## CuLaGe (space group P-6m2)
DFT-r2SCAN results
electrons per atom (filled shells, La 5d): 2.1
band centre from the Fermi level (filled shells, La 5d): -2.32 eV
electrons per atom (filled shells, La 4f): 0.2
band centre from the Fermi level (filled shells, La 4f): -1.61 eV
electrons per atom (filled shells, Cu 3d): 9.7
band centre from the Fermi level (filled shells, Cu 3d): -3.30 eV

## WNb₃Ba₂O₁₂ (space group R-3m)
r2SCAN+U results
field gradient Vzz (Ba): -1.89 ×10²¹ V/m²
field gradient's asymmetry (Ba): 0.00
quadrupole coupling size (Ba): 10.8 MHz
highest NQR line (Ba): 5.39 MHz
field gradient Vzz (Nb): -4.69 ×10²¹ V/m²
field gradient's asymmetry (Nb): 0.01

## Ca5CuAg4 (space group P4/mmm)
DFT-r2SCAN results
formation energy: -0.22 eV per atom

## silver(I) tellurate (Ag₂TeO₄) (space group C2/c)
DFT-r2SCAN results
electrons per atom (filled shells, O 2p): 5.0
band centre from the valence band top (filled shells, O 2p): -3.85 eV

## BiZrHfAs (space group P-6m2)
DFT-r2SCAN results
mean Bader basin volume (Hf): 15.4 Å³
mean Bader basin volume (Zr): 15.7 Å³
mean Bader basin volume (Bi): 33.7 Å³
mean Bader basin volume (As): 26.3 Å³

## Fe₆YGe₆ (space group P6/mmm)
DFT-r2SCAN results
elastic constant (C11): 238 GPa
elastic constant (C12): 69.6 GPa
elastic constant (C13): 53.9 GPa
elastic constant (C33): 325 GPa
elastic constant (C44): 65.2 GPa

## Al₃V₂Ti₄N₃ (space group C2/c)
DFT-r2SCAN results
mean Bader charge (Ti): 1.38 e
mean Bader charge (V): 0.90 e
mean Bader charge (Al): -0.63 e
mean Bader charge (N): -1.81 e

## ordered Hf₀.₅Ti₂.₅Ru₂ (space group P4/mmm)
DFT-r2SCAN results
interband ε2 (3 eV): 25
interband ε2 (5 eV): 13

## Y2Au5Al3 (space group Cmc21)
DFT-r2SCAN results
plasma frequency: 3.26 eV
rms Fermi velocity: 4.42 ×10⁵ m/s
resistivity times mean free path: 21.8 ×10⁻¹⁶ Ω m²
lowest plasma frequency: 2.18 eV
highest plasma frequency: 4.08 eV
resistivity times mean free path along best axis: 13.9 ×10⁻¹⁶ Ω m²

## C₂₀H₂₄Mo₂N₂O₈ (space group P-1)
r2SCAN+rVV10 results
electrons per atom (filled shells, C 2p): 2.6
band centre from the valence band top (filled shells, C 2p): -6.65 eV
electrons per atom (filled shells, O 2p): 4.7
band centre from the valence band top (filled shells, O 2p): -5.66 eV

## Sn₂Ir₃Mg₂ (space group R-3m)
DFT-r2SCAN results
electrons per atom (filled shells, Ir 5d): 8.4
band centre from the Fermi level (filled shells, Ir 5d): -2.58 eV
electrons per atom (filled shells, Sn 5s): 1.4
band centre from the Fermi level (filled shells, Sn 5s): -8.39 eV
electrons per atom (filled shells, Sn 5p): 2.9
band centre from the Fermi level (filled shells, Sn 5p): -4.08 eV

## CdRb₂Br₃Cl (space group Immm)
DFT-HSE06 results
theoretical band gap: 3.81 eV

## NiMnAs (space group Pnma)
DFT-r2SCAN results
magnetisation: 1.12 T
spin polarisation at Fermi level: 78 %

## ordered K₀.₅Na₀.₅C (space group Pnma)
DFT-r2SCAN results
quadrupole coupling size (Na): 1.06 MHz
highest NQR line (Na): 0.533 MHz
field gradient Vzz (C): -6.69 ×10²¹ V/m²
field gradient's asymmetry (C): 0.02

## Ga₆Sc₅Y (space group Immm)
DFT-r2SCAN results
mean Bader basin volume (Y): 16.3 Å³
mean Bader basin volume (Sc): 12.4 Å³
mean Bader basin volume (Ga): 25.5 Å³

## Sn₂Al₄NiCa₂ (space group I4/mmm)
DFT-r2SCAN results
unscreened plasma energy of free electrons: 2.65 eV
least unscreened plasma energy over polarisations: 1.86 eV
lowest plasmon: 14.04 eV
sunlight absorbed by an opaque piece: 50 %
daylight through a 10 nm film: 15 %
width of hyperbolic range: 0.00 eV

## AgMoZr₆ (space group I4/mmm)
DFT-r2SCAN results
colour CIELAB (L*): 82
colour CIELAB (a*): 0.00
colour CIELAB (b*): 3
colour CIELAB (C*): 3

## SrMgPdZn (space group R3m)
DFT-r2SCAN results
width of hyperbolic range: 0.00 eV
mean interband ε2 from 800 to 2500 nm: 29

## LuRb₄SbCl₁₂ (space group P4/mmm)
r2SCAN+rVV10 shifted to the HSE06 gap results
theoretical onset above band gap: 0.13 eV
onset of direct absorption at 10 per μm: 2.85 eV
direct absorption at 589 nm: 0.00 per μm
efficiency of an ideal solar cell 0.5 μm thick by direct absorption: 11.8 %

## Sr4Pd3Pt (space group Pmm2)
DFT-r2SCAN results
electrons per atom (filled shells, Pd 4d): 9.7
band centre from the Fermi level (filled shells, Pd 4d): -2.29 eV
electrons per atom (filled shells, Pt 5d): 9.5
band centre from the Fermi level (filled shells, Pt 5d): -2.29 eV

## Re₆Sr₂S₁₁ (space group R-3c)
DFT-r2SCAN results
r2SCAN gap without the coupling: 1.62 eV

## ZnCo₇ (space group Fm-3m)
DFT-r2SCAN results
states at the Fermi level per eV per atom of its element (Co 3d): 0.91
states at the Fermi level per eV per atom of its element (Zn 3d): 0.045

## GaAu₂Ca (space group R-3m)
DFT-r2SCAN results
field gradient Vzz (Ca): -1.17 ×10²¹ V/m²
field gradient's asymmetry (Ca): 0.00
quadrupole coupling size (Ca): 1.15 MHz
highest NQR line (Ca): 0.247 MHz
field gradient Vzz (Ga): 8.74 ×10²¹ V/m²
field gradient's asymmetry (Ga): 0.00

## RuMgF₆ (space group P-31c)
DFT-r2SCAN results
field gradient Vzz (Mg): -0.70 ×10²¹ V/m²
field gradient's asymmetry (Mg): 0.32
quadrupole coupling size (Mg): 3.36 MHz
highest NQR line (Mg): 0.989 MHz
field gradient Vzz (Ru): 25.1 ×10²¹ V/m²
field gradient's asymmetry (Ru): 0.05